[r2SCAN+rVV10] BaCuPS4 (I-4): effective mass of electrons = 2.00 m0
[r2SCAN+rVV10] K₄Tb₃HoS₈ (R3̄m): effective mass of electrons = 0.58 m0
[r2SCAN meta-GGA] Ag2Al2GeO6 (C2/m): effective mass of electrons = 0.54 m0
[r2SCAN meta-GGA] nowackiite (Cu₆Zn₃As₄S₁₂): effective mass of electrons = 0.75 m0
[r2SCAN+rVV10] C₇H₈N₂O₄ (P1̄): effective mass of electrons = 2.50 m0
[r2SCAN+rVV10] RbNaAt2 (R-3m): effective mass of electrons = 0.25 m0
[r2SCAN+U] Ba₂Co₉O₁₄ (R3̄): effective mass of electrons = 2.10 m0
[r2SCAN+rVV10] MgGaAlTe₄ (I4̄): effective mass of electrons = 0.51 m0
[r2SCAN+rVV10] CsGdHgS₃ (Cmcm): effective mass of electrons = 0.40 m0
[r2SCAN+rVV10] LaSe₂ (Pma2): effective mass of electrons = 0.42 m0
[r2SCAN meta-GGA] YbPuO₄ (R3̄m): effective mass of electrons = 16.00 m0
[r2SCAN meta-GGA] MgTaNbO6 (P21212): effective mass of electrons = 15.00 m0
[r2SCAN+rVV10] KPb₂LaCl₈ (Pmmm): effective mass of electrons = 0.52 m0
[r2SCAN+rVV10] C9H3N3 (P21): effective mass of electrons = 2.30 m0
[r2SCAN meta-GGA] Rb3NaF4 (I4/mmm): effective mass of electrons = 0.51 m0
[r2SCAN meta-GGA] LaCoS₃ (Pnma): effective mass of electrons = 1.30 m0
[r2SCAN+rVV10] C₆H₁₄Cl₂N₂O₂Pt (Pc): effective mass of electrons = 6.00 m0
[r2SCAN+U+rVV10] FePoBr₆ (P1̄): effective mass of electrons = 1.10 m0
[r2SCAN meta-GGA] YCrPoO6 (P-31c): effective mass of electrons = 7.00 m0
[r2SCAN+U] LiAc₂MoO₆ (P2₁/c): effective mass of electrons = 3.50 m0
[r2SCAN meta-GGA] ZnBe₃Te₄ (P4̄3m): effective mass of electrons = 0.38 m0
[r2SCAN+rVV10] Sr₂Te₂S₅ (P1̄): effective mass of electrons = 0.70 m0
[r2SCAN meta-GGA] fluorite PuO₂: effective mass of electrons = 6.40 m0
[r2SCAN+rVV10] C₉H₈MgN₂O₆ (Cc): effective mass of electrons = 20.00 m0
[r2SCAN+rVV10] C₁₅H₁₅BrN₄ (P2₁/m): effective mass of electrons = 6.40 m0
[r2SCAN meta-GGA] Ca₂CuScO₃Se (P4/nmm): effective mass of electrons = 0.37 m0
[r2SCAN+U+rVV10] Mn₃VI₈ (R3̄m): effective mass of electrons = 1.40 m0
[r2SCAN meta-GGA] Li₂HfZrRh₂Ge₂ (P4̄m2): effective mass of electrons = 1.70 m0
[r2SCAN meta-GGA] Cs₂MgF₄ (I4/mmm): effective mass of electrons = 0.48 m0
[r2SCAN meta-GGA] RaVS₃ (Cmc2₁): effective mass of electrons = 3.90 m0
[r2SCAN+rVV10] RhH₂F₆ (C2/c): effective mass of electrons = 36.00 m0
[r2SCAN+rVV10] Al₂BiP (I4̄2d): effective mass of electrons = 0.35 m0